First-principles data

compound & system & theory & remark & result \\
\hline
an O vacancy near the interface of amorphous Al2O3 on amorphous In3GaZn2O8 & 5.2 Å into the amorphous Al2O3 from interface 2, at a site bonded to 3 Al & HSE06 & one site in one model; one charge is only metastable; the glass itself may hold the carrier; this method missed its lab check & transition level above valence band of amorphous In3GaZn2O8 (+1/0) 2.81 eV; transition level below conduction band of amorphous In3GaZn2O8 (+1/0) -0.55 eV; transition level above valence band of amorphous Al2O3 (+1/0) 3.07 eV; transition level below conduction band of amorphous Al2O3 (+1/0) 2.37 eV \\
V_O defect in the interface region of a-HfO2 on a-In3GaZn2O8 & 0.5 Å into the amorphous In3GaZn2O8 from interface 1, at a site bonded to 1 Ga + 1 Hf + 1 Zn & TASK & one site in one model; a metastable level in HSE06; the glass itself may hold the carrier; a lower structure may be missing; the same calculation in HSE06 missed its lab check & transition level above valence band of amorphous In3GaZn2O8 (+2/+1) 1.62 eV \\